First-principles data

Compound & Symmetry & Method & Result \\
\hline
MgRuGa & Amm2, #38 & r2SCAN & average atomic basin volume of magnesium from Bader analysis 5.5 Å³; average atomic basin volume of ruthenium from Bader analysis 22.9 Å³; average atomic basin volume of gallium from Bader analysis 16.7 Å³ \\
Pb$_{2}$MnReO$_{6}$ & I4mm, #107 & r2SCAN+U & magnetization M 0.00 μ_B/atom \\